DFT results

strontium calcium selenide SrCa2Se3 [P-3m1] / GGA-PBEsol / total (electronic + ionic) dielectric constant 11.9
β-Ge3N4, [1-100], [11-20] shear strain component = +2.4% / GGA-PBEsol / total (electronic + ionic) dielectric constant 10.2; vs lab value: Ge3N4 (amorphous): static permittivity 8 (film, vapor deposited, average over growth temperatures)
YWN3 [R3c], at 10 GPa / GGA-PBEsol / total (electronic + ionic) dielectric constant 81.3
Ag2ZnSiS4 [Pc], +3% biaxial strain in the (010) plane, other dimensions held / r²SCAN / total (electronic + ionic) dielectric constant 10.4
At1 Cl2 Li3 [Imm2], -2.4% equibiaxial strain in (001) / GGA-PBEsol / total (electronic + ionic) dielectric constant 5.6
barium strontium tin sulfide Ba3Sr2SnS6 [C2] / GGA-PBEsol / total (electronic + ionic) dielectric constant 24.6
NbRhGe [F-43m] / GGA-PBEsol (remark: doubtful) / total (electronic + ionic) dielectric constant 31.2
Bi1 Mg2 P3 Si2 [C2] / r²SCAN (remark: doubtful) / total (electronic + ionic) dielectric constant 12.3
SnPbHf2O6 [R3m] / r²SCAN / total (electronic + ionic) dielectric constant 28.9
CaF2 [Fm-3m], +3.38% shear strain between [110] and [001] / GGA-PBEsol / total (electronic + ionic) dielectric constant 8.1; vs lab value: unstrained CaF2 (fluorite, Fm-3m): static permittivity 6.81
Ag1 K3 O2 Rb2 Te1 [Pmm2], +3% equibiaxial strain in (100) / GGA-PBEsol / total (electronic + ionic) dielectric constant 9.1
Br2 Li5 N1 [Immm], at a pressure of 12 GPa / r²SCAN / total (electronic + ionic) dielectric constant 6.2
Mg3Nb2O8 [R-3m] / GGA-PBEsol / total (electronic + ionic) dielectric constant 8.8
beryllium zinc telluride BeZnTe2 [I-42d] / GGA-PBEsol / total (electronic + ionic) dielectric constant 10.1
cesium scandium cadmium bromide CsScCdBr6 [P312], lattice parameters set to CsScCdCl6 values / r²SCAN / total (electronic + ionic) dielectric constant 7.2
BaAl2O4 [C2], -3.6% uniaxial strain along [001] / r²SCAN / total (electronic + ionic) dielectric constant 10.5